Computed values

According to PET-OMat-S (machine-learned potential), Al4Co5Cr (No. 123) has a lowest ω_opt(Γ) (< 0 if imaginary) of 101.2 cm^-1. According to MACE-MPA-0 (machine-learned potential), Al5GaCo6 (No. 65) has a lowest ω_opt(Γ) (< 0 if imaginary) of 138.7 cm^-1.